Formula; Theory; Work of separation [J/m^2]; Shortest nearest-neighbor distance across the interface [Å]; Interface dipole [eV]
ZnTe(110) on top of Ba2OTe(001); r2SCAN+rVV10; 0.26; 2.64; 0.88